Q: What does HSE06 give for the (110) facet of scandium selenide (Sc6Se5) [#12] (slab thickness = 10.8 Å)?
A: The computed band gap is 0.00 eV.

Task: estimate the HSE06+D3(BJ) result for Hf2Zr2S5Te3 [Pm].
Answer: computed band gap 0.00 eV

Task: estimate the HISS result for a two-dimensional structure of magnesium manganese chloride (Mg2MnCl6) [#12] (2-layer).
Answer: computed band gap 5.97 eV

Task: estimate the HSE06 result for ordered Sc2Sn0.5Ge0.5Se [#10].
Answer: computed band gap 0.00 eV

Task: estimate the HISS result for the (100) facet of rubidium cadmium tin telluride (Rb2CdSnTe4) [#121] (slab thickness = 13.1 Å).
Answer: computed band gap 2.17 eV

Q: What does HISS give for the (100) surface of Sc2RuZn4 [P4/nmm] (10.0 Å film)?
A: The computed band gap is 0.00 eV.

Q: What does r²SCAN give for the (10-11) facet of intermetallic Au4Zn [#166] (slab thickness = 10.0 Å)?
A: The computed band gap is 0.00 eV.

Q: What does HISS give for the (001) facet of PRuS [#14] (slab thickness = 10.8 Å)?
A: The computed band gap is 1.07 eV.

Task: estimate the HSE03 result for AsK4PZn [#160].
Answer: computed band gap 1.39 eV

Q: What does HISS give for the (11-20) facet of rubidium sodium manganese hydride (Rb2NaMnH6) [#164] (slab thickness = 5.9 Å)?
A: The computed band gap is 2.76 eV.

Task: estimate the HSEsol result for the (100) facet of LiNaO4Se [#82] (slab thickness = 13.2 Å).
Answer: computed band gap 5.78 eV

Q: What does r²SCAN give for Ga8Ir2NiPtSr4 [#8]?
A: The computed band gap is 0.00 eV.

Q: What does HSE12s give for the (110) surface of Ir4Co [I4/m] (4.2 Å film)?
A: The computed band gap is 0.00 eV.

Q: What does r²SCAN give for Hf2ZrIn4 [P4/mbm]?
A: The computed band gap is 0.00 eV.

Q: What does r2SCAN+D3(BJ) give for ordered W0.6Mo0.4S1.2Se0.8 [#8]?
A: The computed band gap is 1.06 eV.

Task: estimate the HSE06 result for the (100) facet of ordered AlP0.6As0.4 [#5] (slab thickness = 13.2 Å).
Answer: computed band gap 0.93 eV

Q: What does BEEF-vdW give for the (100) surface of TeSO4 [Ima2] (9.9 Å film)?
A: The computed band gap is 2.00 eV.

Q: What does HISS give for the (100) facet of niobium nickel silicide (NbNi2Si2) [#139] (slab thickness = 5.4 Å)?
A: The computed band gap is 0.00 eV.

Q: What does HSE03 give for barium silver hafnium selenide (BaAg2HfSe4) [#23]?
A: The computed band gap is 1.47 eV.

Task: estimate the r²SCAN result for cesium thallium selenide (CsTlSe2) [#140].
Answer: computed band gap 1.38 eV

Q: What does LDA give for the (100) facet of GeSY [#139] (slab thickness = 3.7 Å)?
A: The computed band gap is 0.00 eV.

Task: estimate the optB88-vdW result for the (010) facet of intermetallic Ba4Sr3Ca2 [#12] (slab thickness = 13.3 Å).
Answer: computed band gap 0.00 eV

Task: estimate the HSEsol result for Cd3Hg4STe6 [#8].
Answer: computed band gap 0.45 eV

Task: estimate the r2SCAN+SOC result for the (001) facet of intermetallic LaRh4Sn6 [#121] (slab thickness = 4.8 Å).
Answer: computed band gap 0.00 eV

Q: What does HSE06 give for zirconium selenide (ZrSe) [#63]?
A: The computed band gap is 0.00 eV.

Task: estimate the PBEsol result for the (11-20) surface of Co4PdNi [P3m1] (5.1 Å film).
Answer: computed band gap 0.00 eV

Task: estimate the r²SCAN result for intermetallic Co3Pd [#194].
Answer: computed band gap 0.00 eV

Q: What does rev-vdW-DF2 give for the (010) surface of SnSeTe [Pnma] (8.0 Å film)?
A: The computed band gap is 0.43 eV.

Q: What does HSE06 give for AlPo2Tl [#140]?
A: The computed band gap is 0.69 eV.

Task: estimate the SG4 result for the (110) facet of intermetallic PtNi2CuAl4 [#99] (slab thickness = 4.1 Å).
Answer: computed band gap 0.00 eV

Q: What does HSE06 give for ordered Cs0.5K0.5CdP [#164]?
A: The computed band gap is 1.01 eV.

Task: estimate the HSE06 result for the (110) facet of intermetallic Hf3Zn2In [#123] (slab thickness = 8.5 Å).
Answer: computed band gap 0.00 eV